aqueous cleavage of the Si-F bond of Si(OSiH3)3-F (a cluster model of fluorinated SiO2) by H3PO4, 3 further explicit waters, etchant at 1 mol/L, associative path
functional: ωB97M-V/SMD//B3LYP-D4
remark: this method missed its lab check
E_elec rel. to isolated reactants (INT, adduct): -38.2 kJ mol⁻¹

aqueous cleavage of the In-O bond of In(OH)2(H2O)-OGa(OH)2(H2O) (a cluster model of an oxide of In, Ga, Zn or Sn, such as IGZO or ITO) by H3PO4, 3 further explicit waters, etchant at 1 mol/L, a path on which the metal first binds the new group
functional: ωB97M-V/SMD//B3LYP-D4
remark: this method missed its lab check; includes the metal's uptake of water; the metal may hold too few waters; forms with a further bridge, which can be much lower, were left out
ΔE_elec (separated reactants → INT, bond intact, new metal-bound group other than H2O): -179.6 kJ mol⁻¹
ΔE_elec of the In–O bond-breaking transition state TS2 vs. separated reactants: -134.2 kJ mol⁻¹
ΔE_elec of the product complex vs. separated reactants: -167.8 kJ mol⁻¹